r²SCAN+rVV10 gives AuLaSrSeS2 (No. 63) a S quadrupolar coupling magnitude of 16.5 MHz and a highest zero-field quadrupole resonance frequency of the S nuclei of 8.23 MHz. r2SCAN gives ZnCuZr (No. 189) a Zn quadrupolar coupling magnitude of 7.15 MHz and a highest zero-field quadrupole resonance frequency of the Zn nuclei of 2.15 MHz. r2SCAN predicts that PtPd2Cr (No. 123) has a Pd quadrupolar coupling magnitude of 60.1 MHz and a highest zero-field quadrupole resonance frequency of the Pd nuclei of 17.0 MHz. r²SCAN+rVV10 predicts that SrBa2Ge (No. 63) has a Sr quadrupolar coupling magnitude of 67.9 MHz, a highest zero-field quadrupole resonance frequency of the Sr nuclei of 11.3 MHz, a main component V_zz of the EFG tensor at Ge of -5.74 ×10²¹ V/m², an asymmetry parameter η of the Ge EFG tensor of 0.75, a Ge quadrupolar coupling magnitude of 27.2 MHz and a highest zero-field quadrupole resonance frequency of the Ge nuclei of 4.32 MHz. r2SCAN predicts that Ga2IrZr2 (No. 127) has a Ga quadrupolar coupling magnitude of 9.83 MHz and a highest zero-field quadrupole resonance frequency of the Ga nuclei of 4.92 MHz. r²SCAN+U gives NiSrP2O7 (No. 14) a Ni quadrupolar coupling magnitude of 28.6 MHz and a highest zero-field quadrupole resonance frequency of the Ni nuclei of 14.9 MHz. r2SCAN predicts that PtNiBaGe2 (No. 119) has a Ge quadrupolar coupling magnitude of 31.2 MHz and a highest zero-field quadrupole resonance frequency of the Ge nuclei of 5.19 MHz. r2SCAN gives olivine-type TbNaGeO4 a Ge quadrupolar coupling magnitude of 29.1 MHz and a highest zero-field quadrupole resonance frequency of the Ge nuclei of 4.44 MHz. r2SCAN predicts that LaInTeO6 (P312) has an In quadrupolar coupling magnitude of 127 MHz, a highest zero-field quadrupole resonance frequency of the In nuclei of 21.2 MHz, a main component V_zz of the EFG tensor at Te of 1.87 ×10²¹ V/m², an asymmetry parameter η of the Te EFG tensor of 0.00, a main component V_zz of the EFG tensor at O of 10.2 ×10²¹ V/m² and an asymmetry parameter η of the O EFG tensor of 0.62. r²SCAN+U predicts that MoAl2Ac3O9 (No. 164) has a Mo quadrupolar coupling magnitude of 0.682 MHz and a highest zero-field quadrupole resonance frequency of the Mo nuclei of 0.205 MHz. r2SCAN gives Co6MgAs2P2 (No. 38) an As quadrupolar coupling magnitude of 51.5 MHz and a highest zero-field quadrupole resonance frequency of the As nuclei of 28.3 MHz. r²SCAN+U gives NpRb6O6 (No. 148) an O quadrupolar coupling magnitude of 1.97 MHz and a highest zero-field quadrupole resonance frequency of the O nuclei of 0.587 MHz.